the reaction PH2* → PH* + H* on Rh(211) by harmonic transition-state theory on RPBE//rev-vdW-DF2 (remark: no saddle, as the path falls straight to the products) -> log10 of the forward rate constant in s⁻¹ (200 °C) 8.3, log10 of the forward rate constant in s⁻¹ (300 °C) 9.0, log10 of the forward rate constant in s⁻¹ (400 °C) 9.5, log10 of the backward rate constant in s⁻¹ (300 °C, per site at unit coverages) -0.8
slab model of the monoclinic Hf<sub>0.5</sub>Zr<sub>0.5</sub>O<sub>2</sub> (110) surface (P21/c, free-standing, 8 cation layers), Hf and Zr planes interleaved one by one, 1×2 periodic cell, both faces bare by r2SCAN+rVV10 (remark: not checked against measurements) -> mean bond length in cation layer 1 (counted from the face with the higher vacuum level) 2.070 Å, mean bond length in cation layer 2 (counted from the face with the higher vacuum level) 2.129 Å, mean bond length in cation layer 3 (counted from the face with the higher vacuum level) 2.125 Å, mean bond length in cation layer 4 (counted from the face with the higher vacuum level) 2.131 Å, mean bond length in cation layer 5 (counted from the face with the higher vacuum level) 2.131 Å, mean bond length in cation layer 6 (counted from the face with the higher vacuum level) 2.125 Å
the reaction AlH2I* → AlH2* + I* on Al/Rh-terminated RhAl(110) by harmonic transition-state theory on r2SCAN+rVV10//rev-vdW-DF2 (remark: the same calculation in rev-vdW-DF2 missed its lab check on barriers; the barrier may be far too high, as the path may not begin at the reactant's lowest pose; the saddle is mainly another motion than the bond's breaking) -> log10 of the backward rate constant in s⁻¹ (300 °C, per site at unit coverages) 3.9, log10 of the reaction probability per collision from the gas (300 °C) 0.0
oxygen vacancy close to the interface between amorphous Al<sub>2</sub>O<sub>3</sub> and (-201) β-Ga<sub>2</sub>O<sub>3</sub>, 3-coordinated site (all Al) in amorphous Al<sub>2</sub>O<sub>3</sub>, 2.6 Å away from interface 2 by HSE06 (remark: one site in one model; one charge is only metastable; includes a wider rearrangement of the stack; not converged with the cell's size; a lower structure may be missing; this method missed its lab check; includes rebonding) -> vertical level above valence band of β-Ga2O3 (charge +1 to +2) 2.07 eV, relaxation energy after the vertical transition (charge +1 to +2) 2.34 eV, mass-weighted displacement ΔQ between the charge states (+2/+1) 15.4 amu^½ Å
hexagonal GaN, Pt substituting for Ga, spin magnetic moments of 2 and 3 μB in charge states +1 and 0, respectively by HSE06 + one-dimensional multiphonon theory (remark: from an extrapolated curve; such values missed their lab check badly, and real capture can be far faster) -> direct multiphonon capture cross-section at 300 K (hole capture at charge 0) 1e-17 cm², direct multiphonon capture cross-section at 150 K (hole capture at charge 0) 8.2e-18 cm², direct multiphonon capture cross-section at 450 K (hole capture at charge 0) 1.4e-17 cm², direct multiphonon capture coefficient at 300 K (hole capture at charge 0) 1e-10 cm³/s, activation energy of the capture cross-section near 300 K (hole capture at charge 0) 0.02 eV
an adatom of Na on free-standing monolayer phosphorene by r2SCAN+rVV10 (remark: depends on the cell's size; such values missed their lab check) -> transition level above valence band (+1/0) 0.57 eV, transition level below conduction band (+1/0) 0.46 eV, transition level relative to the vacuum level (+1/0) -4.63 eV
Al(CH<sub>3</sub>)<sub>3</sub>* on Al/Ni-terminated NiAl(110) precovered with 7.5 Cl*/nm², cell cross-section 0.94 nm^2 by RPBE//rev-vdW-DF2 (remark: the same calculation in rev-vdW-DF2 missed its lab check on clean surfaces; it binds differently on the clean surface) -> change in adsorption energy from the clean surface (positive if weaker) 0.26 eV
an adlayer of Cp on Si-terminated PtSi(011) (axes b < a < c), 1.58 nm² cell by rev-vdW-DF2 -> work function (2.5 per nm²) 3.95 eV, mean Bader charge per adsorbate (2.5 per nm²) -1.18 e, work function (3.2 per nm²) 4.09 eV, mean Bader charge per adsorbate (3.2 per nm²) -0.96 e, work function (3.8 per nm²) 4.17 eV, mean Bader charge per adsorbate (3.8 per nm²) -0.79 e